Computed values

## amorphous HfO₂ with 6.7 OH groups/nm², surface O atom (bonded to Hf, and to Zr of the adsorbate; level with the adsorbate-free surface's top heavy atom) beside the adsorbed product of the step O-H* + ZrCl4 → O-ZrCl3* + HCl, coverage 0.84 per nm²
PBEsol ΔSCF on r²SCAN+rVV10 geometries results
remark: its lab check passed, but had no case like this; one small patch, and a learned potential made the glass; the product may have lower forms
BE(O 1s) relative to E_vac of the surface prior to adsorption (single-line experimental calibration): 534.84 eV
O 1s chemical shift referenced to the substrate's own O 1s line: 0.33 eV

## hydroxylated anatase TiO₂(001) at a terminal OH coverage of 4.7 nm⁻², O atom (bonded to H and P; donating an H bond to O; O-P 1.53 Å) of intact adsorbed BuPO3H2, coverage 0.78 per nm²
r²SCAN ΔSCF on r²SCAN+rVV10 geometries results
remark: its lab check passed, but had no case like this; the real surface's full reconstruction is left out
BE(O 1s) relative to E_vac of the surface prior to adsorption (single-line experimental calibration): 537.91 eV
O 1s chemical shift referenced to the substrate's own O 1s line: 2.26 eV
ΔBE_initial(O 1s) vs. substrate peak: 0.16 eV
core-hole screening contribution to the O 1s BE shift relative to the substrate signal: 2.10 eV

## α-cristobalite SiO₂(101) with a surface NH₂ density of 4.9 nm⁻², O atom (bonded to N and Si of the surface) of reacted atomic O (turned into H2NO (with NH2 from the slab, on Si)), coverage 0.61 per nm²
PBEsol ΔSCF on r²SCAN+rVV10 geometries results
remark: its lab check passed, but had no case like this; one of several forms of this termination; the surface is metastable, as it has a lower form; other products may be lower
BE(O 1s) relative to E_vac of the surface prior to adsorption (single-line experimental calibration): 537.23 eV
O 1s chemical shift referenced to the substrate's own O 1s line: 0.88 eV

## hydroxylated w-ZnO(0001) with a bridging OH coverage of 5.6 nm⁻², surface O atom (bonded to 2 Zn, and to Ga of the adsorbate; 0.1 Å above the adsorbate-free surface's top heavy atom) beside the adsorbed product of the step O-H* + O-GaMe2* → (O)2GaMe* + CH4 (earlier: GaMe3 binds at O-H and loses Me as CH4), coverage 0.92 per nm²
HSE06 ΔSCF on r²SCAN+rVV10 geometries results
remark: its lab check passed, but had no case like this; the slab has an unscreened polarization field; the slab's own field lowers the top's lines by roughly 0.2 eV against the substrate's; the product may have lower forms
BE(O 1s) relative to E_vac of the surface prior to adsorption (single-line experimental calibration): 532.29 eV
O 1s chemical shift referenced to the substrate's own O 1s line: -0.82 eV

## amorphous InGaZnO₄ with 6.9 OH groups/nm², surface O atom (bonded to H and Ga, and to Zr of the adsorbate; donating an H bond to O; 1.4 Å below the adsorbate-free surface's top heavy atom) beside the adsorbed product of the step O-Zr(NMe2)3* + H2O → O-Zr(NMe2)2(OH)* + HNMe2 (earlier: Zr(NMe2)4 binds at O-H and loses NMe2 as HNMe2), coverage 0.86 per nm²
r²SCAN ΔSCF on r²SCAN+rVV10 geometries results
remark: its lab check passed, but had no case like this; one small patch, and a learned potential made the glass; the surface is metastable, as it has a lower form; the product may have lower forms
BE(O 1s) relative to E_vac of the surface prior to adsorption (single-line experimental calibration): 535.94 eV
O 1s chemical shift referenced to the substrate's own O 1s line: 1.39 eV
ΔBE_initial(O 1s) vs. substrate peak: 0.37 eV
core-hole screening contribution to the O 1s BE shift relative to the substrate signal: 1.02 eV

## clean (100) surface of copper, O atom (in CO; bonded to C) of reacted Mo(CO)6 (split into C5MoO5 (on Cu) and CO (on Cu)), coverage 0.99 per nm²
RPBE ΔSCF on r²SCAN+rVV10 geometries results
remark: its lab check passed, but had no case like this; other products may be lower
EB(O 1s) (EF = 0, calibrated to one experimental line): 530.77 eV

## hydroxylated SnO₂(110) surface of rutile carrying 4.7 terminal plus 4.7 bridging OH per nm², surface O atom (bonded to H and Sn, and to Ga of the adsorbate; donating an H bond to O; 0.1 Å above the adsorbate-free surface's top heavy atom) beside the adsorbed product of the step O-H* + GaMe3 → O-GaMe2* + CH4, coverage 0.78 per nm²
r²SCAN ΔSCF on r²SCAN+rVV10 geometries results
remark: its lab check passed, but had no case like this; the product may have lower forms
BE(O 1s) relative to E_vac of the surface prior to adsorption (single-line experimental calibration): 537.27 eV
O 1s chemical shift referenced to the substrate's own O 1s line: 1.26 eV
ΔBE_initial(O 1s) vs. substrate peak: 0.30 eV
core-hole screening contribution to the O 1s BE shift relative to the substrate signal: 0.96 eV

## (110) surface of tungsten with a 2×1 superstructure of oxygen in threefold hollows at half-monolayer coverage, surface O atom (bonded to 3 W, and to Ti of the adsorbate; 0.1 Å above the adsorbate-free surface's top heavy atom; one of 2 alike) beside the adsorbed product of the step Ti(NMe2)4 → Ti(NMe2)3* + NMe2*, coverage 0.88 per nm²
PBEsol ΔSCF on r²SCAN+rVV10 geometries results
remark: its lab check passed, but had no case like this; the product may have lower forms
EB(O 1s) (EF = 0, calibrated to one experimental line): 531.30 eV